DFT results

Crystal, Space group, Case, Functional, DOS near E_F (about ±0.4 eV) [states/eV per atom]
zirconium tantalum niobium nitride (ZrTa2NbN4), "P-6m2, #187", "neutral hydrogen interstitial, 32-site supercell", r²SCAN, 0.232
palladium copper arsenide (Pd4Cu3As), "I4/mmm, #139", "neutral arsenic vacancy, 32-site supercell", r2SCAN+D3(BJ)-ATM, 0.354